Calculated properties

1. yttrium silver aluminum germanide (YAgAl₄Ge₂) [R-3m], lead replacing silver (PbAg), 1 in 4: r2SCAN substitution energy 2.63 eV
2. Y₄P₃Se [I4/mmm], hafnium replacing yttrium (HfY) (next to 5 P and 1 Se), 1 in 16: HSE06 substitution energy 1.54 eV
3. intermetallic Zr₂PdAl₃ [R-3m], yttrium replacing zirconium (YZr), 1 in 8: r2SCAN density of states within about 0.4 eV of the Fermi level 0.788 states/eV per atom
4. Rb2LiAlH6 [Fm-3m], Ba substituting for Rb, 1 in 8: PBEsol (remark: doubtful) net spin moment of the cell 0.443 μB, largest spin moment on one atom 0.009 μB
5. Nb3Ni5Sb5 [P1], Ti substituting for Nb (site 1 of 2), 1 in 6: r2SCAN+rVV10 substitution energy -0.39 eV
6. ordered MoVS₁.₅Te₂.₅ [P3m1], neutral vanadium-on-tellurium antisite (site 5 of 5), 36-atom cell, from the pure elements: PET-OMat-S (machine-learned potential) (remark: doubtful: it includes the strain energy of another functional's geometry) formation energy 1.76 eV
7. intermetallic Mg₄RhPd₂Au (11-20) [R-3m], 8.9 Å film: PET-OMat-S (machine-learned potential) surface energy 1.04 J/m2
8. BaSrPd2Ga2 [P-3m1], neutral Ga vacancy, 24-atom cell: vdW-DF-C09 density of states within about 0.4 eV of the Fermi level 0.647 states/eV per atom
9. RbRuF6 [R-3m], (11-20) surface, 11.7 Å film: r2SCAN electron affinity 6.51 eV
10. PtAu8Ag6 [R-3], neutral Ag-on-Au antisite (next to 6 Ag and 7 Au), 30-atom cell, from the pure elements: vdW-DF2 (remark: doubtful: it includes the strain energy of another functional's geometry) formation energy -0.07 eV
11. intermetallic Sc₄AgCu₂Ga [R-3m], palladium replacing silver (PdAg), 1 in 4: MS-B86bl (remark: doubtful: it includes the strain energy of another functional's geometry) substitution energy -1.27 eV
12. copper tin telluride (Cu₂SnTe₃) [Imm2], (010)-oriented surface, 12.9 Å film: PBEsol (remark: doubtful) work function 4.49 eV